Simulation summary

r²SCAN+rVV10 predicts that the short-circuited Mo(110)/Pca2_1-Hf₀.₅Zr₀.₅O₂(001)/Mo(110) heterostructure (bcc molybdenum constrained to the film's in-plane cell, ordered alloy 8 cationic layers thick held at -2% biaxial strain, one domain, sharp interfaces, polarization defined against the cubic fluorite parent) (remark: not checked against measurements) has a lower principal strain of the electrode to fit the film (positive if tensile) of -1.3 % and a higher principal strain of the electrode to fit the film (positive if tensile) of 0.5 %. LAK + Boltzmann transport with a constant mean free path predicts that tetragonal InCuPt₂ (space group P4/mmm, No. 123) (at the r2SCAN equilibrium geometry) (remark: the same calculation in r2SCAN missed its lab check) has an apparent carrier density from the size of the mean Hall coefficient at 295 K of 1.76 ×10²² cm⁻³ and a Hall mobility at 295 K per nm of mean free path of 2.39 cm²/(V s). r²SCAN predicts that a single H atom inserted into amorphous WN (in one cell, at the highest saddle of the easiest endless path, with nearby atoms N 1.42, W 1.83, W 2.03 Å away) (remark: a learned potential made the glass) has a Bader charge of H of -0.02 e, a rough partial volume of H of 0.4 Å³ and a largest displacement of a host atom (one of N) of 0.50 Å. one-shot HSE06 on r²SCAN+rVV10 orbitals and geometries predicts that an unsupported 5-cation-layer ZrO₂ (-111) slab cleaved from the monoclinic P21/c phase (each surface carrying 4 added H₂O per 44 Å²) (remark: not checked against measurements; some molecules are loosely bound and turn easily; sensitive to the arrangement of H) has a change in ionisation energy from the bare film (from the bulk band edge, mean of both faces) of -1.60 eV. HSE06 on r²SCAN geometries predicts that a Ga atom (bonded to 4 O; 2.64 Å from the defect) at an O vacancy (charge +2; the missing O was bonded to 1 In, 1 Ga and 2 Zn; nearest metals Zn at 2.1 Å, In at 2.2 Å, Zn at 2.3 Å, Ga at 2.6 Å and Ga at 3.6 Å) in amorphous InGaZnO₄ generated with a cooling rate of 3 K/ps (remark: such values missed their lab check; a learned potential made the glass; includes a lasting rearrangement of the glass; the sign means little, as η is near 1) has a quadrupole coupling C_Q of ⁷¹Ga of 21.3 MHz. CCSD(T)//ωB97X-D3(BJ) gives gaseous MoO2Cl (name: chlorodioxomolybdenum) (remark: not checked against measurements; a ground state's spin is unsure) an adiabatic electron affinity of 2.40 eV and an anion vertical detachment energy of 2.67 eV. r²SCAN on r²SCAN+rVV10 geometries gives intact adsorbed GaEt3 on hydroxylated α-Al2O3(0001), with 15.3 bridging OH per nm² (coverage 0.73 per nm²) a shift of the vacuum level by the adsorbate (relative to the adsorbate-free surface) of 0.54 eV. r²SCAN+rVV10 predicts that O₃ adsorbed on the clean C54 TiSi₂(001) surface (coverage 0.64 per nm², reacted: split into 3 × O (on Si and Ti), 2 O-O bonds opened) (remark: not checked against measurements; may include a relaxation of the slab itself; the thin slab distorts; the surface is metastable, as it has a lower form) has a reactive adsorption energy from the gas (negative if exothermic) of -14.66 eV. PBE0-D3(BJ) predicts that the gas-phase reaction MoCl5(NHMe2) → MoCl5 + HNMe2 (remark: this method missed its lab check) has a bond dissociation enthalpy at 298 K of 111.2 kJ/mol and a reaction entropy at 298 K and 1 bar of 175 J/(mol K). rev-vdW-DF2 gives the formation of PtCl* and HCl* from PtCl₂* and H* on the Si-terminated (011) facet of PtSi (unit cell with b < a < c) (remark: this method puts whole depositions too far uphill) a reaction energy (each species adsorbed separately) of 1.33 eV. ωB97X-D3(BJ) gives gaseous ReCl (name: rhenium monochloride) (remark: a ground state's spin is unsure) a zero-point energy of 0.026 eV and a harmonic wavenumber of 420 cm-1. B2GP-PLYP-D3(BJ)//ωB97X-D3(BJ) predicts that gaseous Ru(CO)3(PF3) (name: tricarbonyl(trifluorophosphine)ruthenium) (remark: not checked against measurements) has a vertical ionization energy of 8.69 eV, an adiabatic ionization energy of 7.80 eV, a vertical electron affinity of 1.64 eV, an adiabatic electron affinity of 2.24 eV and an anion vertical detachment energy of 2.84 eV.